## the gas-phase dissociative electron attachment e⁻ + SnCl4(py) → SnCl3(py) + Cl⁻, py: pyridine
PBE0-D3(BJ)//ωB97X-D3(BJ) results
remark: not checked against measurements
thermochemical reaction threshold ΔE(0 K): -0.23 eV

## W on Al's site in a stack of amorphous Al2O3 between W(110) electrodes with 6.2 more O per nm², 2.4 Å off the electrode's outermost plane at interface 1, site: 4 O, 8.8×10¹³ per cm²
r²SCAN results
remark: one site in one model; includes another atom's leaving its site
number of electrons donated to the metal gate by the defect, Bader partitioning: 0.43
minimum bond length at the W atom (W–O bond): 1.88 Å
qB(W), the net Bader charge: 1.95 e

## clean AlN(10-10) slab, C atom (bonded to H and 2 C; C-C 1.38 to 1.39 Å; one of 2 alike) of intact adsorbed pyridine, θ = 1.08 nm⁻²
r²SCAN on r²SCAN+rVV10 geometries results
ground-state q_Bader(C): 0.01 e

## hydroxylated monoclinic ZrO2(-111), with 4.5 bridging OH per nm², 3-hexyne adsorbed, 1.33 nm² cell
transition-state theory on rev-vdW-DF2//r²SCAN+rVV10 results
remark: not checked against measurements
Arrhenius E_des for intact molecular desorption at 250 °C: 0.57 eV
log10 of the rate coefficient for molecular desorption in s⁻¹ at 150 °C: 10.2
log10 of the rate coefficient for molecular desorption in s⁻¹ at 250 °C: 11.6
log10 of the rate coefficient for molecular desorption in s⁻¹ at 350 °C: 12.4
log10 of the rate coefficient for molecular desorption in s⁻¹ at 450 °C: 13.0

## amorphous indium-zinc oxide (1:2 In:Zn), O atom (bonded to 2 In and 2 Zn; 3.82 Å from the defect) at an O vacancy holding one H (charge +1; as H on metal; the missing O was bonded to 1 In and 2 Zn; nearest metals Zn at 1.9 Å, In at 2.0 Å, Zn at 2.0 Å, In at 3.2 Å and Zn at 3.3 Å)
HSE06 on r²SCAN geometries results
remark: such values missed their lab check; a learned potential made the glass
electric quadrupole coupling constant C_Q of the O-17 nucleus: -2.92 MHz

## amorphous indium-gallium oxide (1:1 In:Ga), Ga atom (bonded to 4 O; 3.83 Å from the defect) at an O vacancy holding one H (charge -1; as H on metal; the missing O was bonded to 4 In; nearest metals In at 2.1 Å, In at 2.3 Å, In at 2.3 Å, In at 2.6 Å and Ga at 3.1 Å)
HSE06 on r²SCAN geometries results
remark: such values missed their lab check; a learned potential made the glass; it may ionize in a larger cell; metals trap two of the electrons, and in HSE06 such forms are almost never as stable as charge +1
⁷¹Ga quadrupole coupling C_Q (eQV_zz/h): -13.5 MHz

## Sn(NMe2)4 adsorbed on bare α-quartz SiO2(0001), closed by siloxane bridges, molecular adsorption, coverage 0.70 nm⁻²
ωB97M-V//r²SCAN+rVV10 results
remark: not checked against measurements
energy of adsorption, negative when adsorption is favorable: -0.81 eV

## Ru(0001) (clean surface), reaction Ru(EtCp)(dmpd) → C14H19Ru* + H* (by C-H scission; Ru(EtCp)(dmpd) = (2,4-dimethylpentadienyl)(ethylcyclopentadienyl)ruthenium) at a full inhibitor layer of butanal (bound by butanal → C4H7O* + ½ H2; 3.8 per nm²), 1.57 nm² periodic slab model
optB88-vdW//r²SCAN+rVV10 results
remark: not checked against measurements
transition-state energy referenced to the reactants at infinite separation: 0.58 eV
Ea from the adsorbed state: 1.43 eV
change in transition-state energy due to the inhibitor (inhibited − uninhibited, most favorable site on each): 1.62 eV
energy of the adsorbed products relative to the separated reactants: 0.40 eV

## NH3 adsorbed on bare Cu2O(111), coverage 0.81 per nm², intact
RPA@PBEsol//r²SCAN+rVV10 results
energy of adsorption, negative when adsorption is favorable: -1.61 eV

## gas-phase ion-pair formation e⁻ + Si(NEt2)(OMe)3 → Si(OMe)3⁻ + NEt2⁺ (rearranged) + e⁻
PBE0-D3(BJ)//ωB97X-D3(BJ) results
remark: not checked against measurements
thermochemical reaction threshold ΔE(0 K): 7.99 eV

## In2O3 in the amorphous phase, O atom (bonded to 4 In; 3.81 Å from the defect) at an O vacancy holding one H (charge +1; as H on metal; the missing O was bonded to 3 In; nearest metals In at 2.1 Å, In at 2.3 Å, In at 3.1 Å, In at 3.7 Å and In at 3.9 Å)
LAK on r²SCAN geometries results
remark: such values missed their lab check; a learned potential made the glass; includes a lasting rearrangement of the glass; the sign means little, as η is near 1
electric quadrupole coupling constant C_Q of the O-17 nucleus: 2.60 MHz

## HCO adsorbed on Co(0001)
optB88-vdW//rev-vdW-DF2 results
remark: the same calculation in rev-vdW-DF2 missed its lab check
formation energy relative to CH4(g), H2O(g) and H2(g): 1.47 eV

## third intermediate in the aqueous cleavage of the Si-N bond of Si(NH2)2(OH)-NHSiH3 (a cluster model of silicon nitride) by H2F3⁻, 3 further explicit waters, etchant at 1 mol/L, associative path; at this point: adduct
ωB97M-V/SMD//B3LYP-D4 results
Si–N(leaving group) Wiberg bond index: 0.66
central Si atomic charge (IAO): 1.83 e
partial charge on the leaving nitrogen from intrinsic atomic orbital analysis: -1.19 e

## the gas-phase dissociation MgCp(SMe) → MgCp + SMe
B2GP-PLYP-D3(BJ)//ωB97X-D3(BJ) results
remark: not checked against measurements
bond dissociation energy at 0 K: 3.23 eV

## Mo(110) (clean surface), inhibitor layer of p-toluidine (bound by toluidine → C7H8N* + ½ H2), supercell area 1.54 nm², surface density 0.7 molecules per nm²
r²SCAN+rVV10 results
mean C–Mo bond distance between adsorbate and surface: 2.45 Å
mean N–Mo bond distance between adsorbate and surface: 2.27 Å
mean Bader (QTAIM) charge of a molecule's largest adsorbed fragment: -1.23 e
change in the cell's dipole moment from the uninhibited surface (positive if its positive end points outward): 0.82 e Å

## hydroxylated MgO(111), with 13.1 bridging OH per nm²
HSE06//r²SCAN+rVV10 results
remark: a thin slab's edges, which may be those of its other face
E_VBM vs. vacuum level: -4.51 eV

## gaseous Si(OMe)4, name: tetramethoxysilane
binary-encounter-Bethe (BEB) theory on Hartree-Fock orbitals with an ωB97M-V threshold results
remark: not checked against measurements
total electron-impact ionization cross section Q_ion(12 eV): 0.266 Å²
total electron-impact ionization cross section Q_ion(15 eV): 1.47 Å²
total electron-impact ionization cross section Q_ion(20 eV): 4.82 Å²
total electron-impact ionization cross section Q_ion(30 eV): 11.1 Å²
total electron-impact ionization cross section Q_ion(50 eV): 17.0 Å²
total electron-impact ionization cross section Q_ion(70 eV): 18.9 Å²

## monolayer WS2, etch step ClF3(g) → ClF2 (near the surface, with no covalent bond to it) + F (on 1 S), where the ClF2 is held as an anion (ClF3 breaking its Cl-F bond), lateral cell size: 1.39 nm²
transition-state theory on rev-vdW-DF2//r²SCAN+rVV10 results
remark: not checked against measurements
log10(r/s⁻¹) for barrier crossing per vacant site from the gas at 1 Torr and 250 °C: 3.8
log10(r/s⁻¹) for barrier crossing per vacant site from the gas at 1 Torr and 600 °C: 3.4
log10 of the rate constant in s⁻¹ for passage from the adsorbed state through the TS at 25 °C: 10.1
log10 of the rate constant in s⁻¹ for passage from the adsorbed state through the TS at 250 °C: 11.3
log10 of the rate constant in s⁻¹ for passage from the adsorbed state through the TS at 600 °C: 12.0

## clean RuAl(110) slab, surface Ru atom (bonded to 6 Al and 4 Ru, and to Cl of the adsorbate; 0.2 Å above the adsorbate-free surface's top heavy atom; one of 4 alike) beside intact adsorbed MoCl5, θ = 1.00 nm⁻²
r²SCAN+rVV10 results
remark: at best metastable, as a reacted form is lower
min. Ru-Al bond distance: 2.55 Å
maximum Ru–Al bond length: 2.71 Å
smallest bonded Ru–Ru distance: 2.99 Å
d_max(Ru–Ru): 3.12 Å
bond length between surface Ru and adsorbate Cl: 2.37 Å

## CH3CH(CH3)NCHCNC(CH2)CH2_ads on nickel (111)
r²SCAN+rVV10//rev-vdW-DF2 results
remark: the same calculation in rev-vdW-DF2 missed its lab check; its magnetic state may differ from rev-vdW-DF2's
formation energy relative to CH4(g), NH3(g) and H2(g): 8.19 eV

## amorphous phase of In-Ga-Zn-O with 1:1:2 cation stoichiometry, In atom (neighbours O at 2.11, 2.12, 2.17, 2.24 and 2.31 Å; nearest metal In at 3.27 Å; 2.46 Å from the defect) at an O vacancy (charge +1; the missing O was bonded to 2 In and 2 Zn; nearest metals Zn at 1.9 Å, In at 2.0 Å, In at 2.5 Å, Zn at 3.0 Å and Ga at 3.4 Å)
r²SCAN results
remark: a learned potential made the glass; this form is never the stable one in HSE06
atomic s spin population ρs in the PAW sphere: 0.005 electrons
p-orbital spin population in the atom's PAW sphere: 0.005 electrons
l = 2 spin population in the atom's PAW augmentation sphere: 0.003 electrons

## gas-phase reaction SiCl4 + HF → SiFCl3 + HCl
PBE0-D3(BJ) results
remark: not checked against measurements; the barrier from the reactants' complex may be much higher
ΔH‡ (298 K), one step, relative to separated reactants: 116.2 kJ mol⁻¹
activation entropy at 298 K and 1 bar for a single step, relative to separated reactants: -124 J/(mol K)

## monoclinic (P21/c) ZrO2 with Ga on 12.5% of the cation sites and compensating vacancies on 3.12% of the O sites, clamped to the polar phase's (111) plane at -2% biaxial strain, in its own lowest orientation, one quasi-random Zr28Ga4O62 cell
r²SCAN+rVV10 results
remark: the monoclinic phase is strongly distorted
volume per cation site: 34.53 Å3
σ∥ (mean in-plane stress, tensile positive): -2.3 GPa

## cubic gold (Fm-3m), cleavage along the (100) plane, interlayer spacing 2.06 Å at the cleavage plane
r²SCAN results
areal density of broken bonds: 47.0 per nm²
P-wave modulus perpendicular to the plane: 166 GPa

## metathesis reaction WF6 + BCl3 → WClF5 + BCl2F in the gas phase
transition-state theory with Eckart tunneling on PBE0-D3(BJ)//ωB97X-D3(BJ) results
remark: not checked against measurements
decadic logarithm of the reaction rate constant in cm³ per molecule per second at 100 °C in the high-pressure limit: -25.5
decadic logarithm of the reaction rate constant in cm³ per molecule per second at 200 °C in the high-pressure limit: -23.0
decadic logarithm of the reaction rate constant in cm³ per molecule per second at 300 °C in the high-pressure limit: -21.4
decadic logarithm of the reaction rate constant in cm³ per molecule per second at 400 °C in the high-pressure limit: -20.2

## sinoite (disilicon dinitride oxide), H interstitial neighboring a P-for-Si substitution, charge -2, atom: O with 1 Si at 1.55 Å, 1.6 Å from the defect
HSE06 ΔSCF on r²SCAN geometries results
remark: such values missed their lab check
O 1s XPS chemical shift relative to the defect-free host: -4.57 eV

## Co at the coincidence interface of Cu(111) with C-terminated 3C-SiC(-1-1-1), one solute atom per 0.72 nm², matched at 13:9 surface cells, rotated by 13.9°, SiC strained by -1.4% and -1.4%
RPBE results
remark: the same calculation in r2SCAN missed its lab check; an idealized interface, with no sites tried inside the SiC; includes a transfer of charge that parted faces wouldn't have
Δ(2γ_int) per solute atom in the Rice-Wang model, solute on the SiC fracture surface (negative = embrittling): -0.07 eV

## amorphous phase of In-Ga-Zn-O with 3:1:1 cation stoichiometry, O atom (neighbours Ga at 1.83 Å (which has 4 O), Zn at 2.02 Å (4 O), In at 2.22 Å (5 O), In at 2.41 Å (6 O); 3.08 Å from the defect) at an O vacancy (charge +2; the missing O was bonded to 2 In, 1 Ga and 1 Zn; nearest metals Zn at 2.1 Å, In at 2.5 Å, In at 2.5 Å, Ga at 2.7 Å and In at 3.5 Å), 1 eV broadening applied, energy calibrant: measured ZnO peak
r²SCAN with half a core hole results
remark: not checked against measurements; a learned potential made the glass; includes a lasting rearrangement of the glass
oxygen K-edge photoabsorption cross section at peak 1 of 2: 1.28 Mb
O K-edge XAS peak cross-section (peak 2 of 2): 0.58 Mb

## Hf(MeCp)2Me(OMe) adsorbed on bare α-MoO3(010), coverage 0.77 per nm², reacted: split into HfC13H17O (on O) and CH3 (on O), 1 Hf-C bond opened
r²SCAN+rVV10 results
remark: not checked against measurements; electrons probably enter the slab's conduction band, so it's sensitive to the cell and method; other products may be lower
adsorption energy with surface reaction, referenced to the gas-phase molecule (exothermic negative): -1.83 eV

## amorphous phase of In-Ga-Zn-O with 2:1:1 cation stoichiometry, O atom (of a hydroxyl; neighbours In at 2.15 Å (which has 5 O), In at 2.25 Å (5 O), In at 2.35 Å (4 O); H at 0.981 Å; 0.98 Å from the defect) at interstitial H (charge -1; as a hydroxyl; nearest metals In at 2.5 Å, In at 2.7 Å, Zn at 2.7 Å, In at 2.8 Å and Ga at 3.0 Å)
r²SCAN ΔSCF results
remark: a learned potential made the glass; metals trap two of the electrons, and in HSE06 such forms are almost never as stable as charge +1; includes a lasting rearrangement of the glass; without the cell's charged background, about 0.2 eV higher per unit of positive charge
ΔEB(O 1s) with respect to the pristine-film O average: 1.68 eV

## B-niobium pentoxide (C2/c), As interstitial
HSE results
remark: a lower state may be missing; this method missed its lab check
highest stable charge state: 5 e
minimum stable charge state: -1 e

## hexagonal gallium nitride, Na-for-Ga substitution, total magnetization (μB): 1 for q = -1, 0 for q = -2
HSE results
remark: such values missed their lab check
free-to-bound emission linewidth at 0 K (electron capture in charge state -1): 0.42 eV
luminescence band width at 0 K for capture of a hole by the defect with charge -2: 0.33 eV